First-principles data

compound	system	method	remark	result
gaseous GaMe2(NMe2)	name: (dimethylamido)dimethylgallium	B2GP-PLYP-D3(BJ)//ωB97X-D3(BJ)	not checked against measurements	adiabatic ionisation energy 7.44 eV
dissociation step *CH3NCO → *CH3N + *CO on the (10-11) facet of Ru	-	harmonic transition-state theory on rev-vdW-DF2	this method missed its lab check on barriers	log10(k_1/s⁻¹), forward step, T = 200 °C 9.0; log10(k_1/s⁻¹), forward step, T = 300 °C 9.8; log10(k_1/s⁻¹), forward step, T = 400 °C 10.3; log10 of the backward rate constant in site⁻¹ s⁻¹ at 300 °C and unit coverages -1.8; log10 of the reactive sticking probability at 300 °C 0.0
otherwise H-terminated Si(001)-(2×1)	reaction AsH2C(CH3)3(g) → AsHC(CH3)3* + H* (dissociative adsorption) at the two atoms of one dimer (bare Si and bare Si), 2.36 nm² surface cell	rev-vdW-DF2//r2SCAN+rVV10	r2SCAN+rVV10 missed its lab check on barriers	surface reaction barrier from the adsorbed reactant, E_act 0.40 eV; saddle-point energy relative to the separated reactants -0.74 eV; reverse barrier 1.78 eV
gas-phase reaction Cu(dmae) → Cu + dmae	dmae: 2-dimethylaminoethoxo	a collision-limit estimate on ωB97M(2)//PBE0-D3(BJ)	not checked against measurements	log10(k∞,max/s⁻¹) at 200 °C -18.4; log10(k∞,max/s⁻¹) at 300 °C -12.2; log10(k∞,max/s⁻¹) at 400 °C -7.8